Computed values

Pd2Se3 (Cmcm) was studied in r2SCAN+rVV10, where its lowest photon energy hν with α ≥ 10 μm⁻¹ equals 1.267 eV, its R(589 nm) equals 45.65 %, its real refractive index (589 nm) equals 3.837, its imaginary part of the refractive index at 589 nm equals 2.200, its real refractive index (193 nm) equals 1.622 and its imaginary part of the refractive index at 193 nm equals 1.536.
Within MS0, PbMgBa6O2 (Fm-3m) (biaxially strained by -1% in the (001) plane) is found to have a calculated bandgap energy of 0.0 eV.